Calculated properties

We ran one-shot HSE06 on r2SCAN+rVV10 orbitals and geometries on an isolated slab with 5 metal-atom layers built from bulk P42/nmc Hf$_{0.5}$Zr$_{0.5}$O$_{2}$ in the (101) orientation (indexing cell: 3.6 × 3.6 × 5.2 Å, cation order: alternating Hf/Zr planes, H$_{2}$O coverage: 5 per 45 Å² cell on each face) (remark: not checked against measurements; some molecules are loosely bound and turn easily; sensitive to the arrangement of H; the k-mesh can miss a band edge) and found that its electron affinity (EA) from the bulk conduction band minimum, higher-vacuum-level face is 0.93 eV and its electron affinity from the bulk CBM at the surface with the lower vacuum level is 0.04 eV.

When an isolated slab with 7 metal-atom layers built from bulk P42/nmc ZrO$_{2}$ in the (001) orientation (indexing cell: 3.6 × 3.6 × 5.2 Å, adsorbates: none) is calculated with r2SCAN+rVV10 (remark: not checked against measurements; the k-mesh can miss a band edge), the mean electron affinity χ of the two faces, referenced to the bulk conduction band minimum is 3.55 eV.

When a free-standing (101) film of 8 cation layers cut from polar orthorhombic (Pca21) HfO2 (polar axis c, 1×2 cell, with 1 × (F⁻ added on the positive face and O replaced by F on the negative face) per 73 Å² cell) is calculated with r2SCAN+rVV10 (remark: not checked against measurements; the k-mesh can miss a band edge), the electron affinity E$_{vac}$ − E$_{C}$ (bulk E$_{C}$, surface with positive bound polarization charge) is 1.52 eV and the E$_{vac}$ − E$_{CBM}$(bulk) at the negative polar face is 3.00 eV.